Computed values

Crystal & Space group & Functional & Remark & Result \\
\hline
Ti4TaIn & C2/m & r2SCAN & - & resistivity times mean free path along worst axis 26.9 ×10⁻¹⁶ Ω m² \\
NbCo2Ni & P4/mmm & r2SCAN & - & formation energy -0.10 eV/atom \\
TlTm(SO4)2 & C2/m & HSE06 & 4f levels left out & computed least direct gap 6.89 eV \\
VO(AsO4) & P21/c & r2SCAN & - & energy above hull 7 meV/atom; cohesive energy 4.96 eV/atom; density 4.01 g/cm³ \\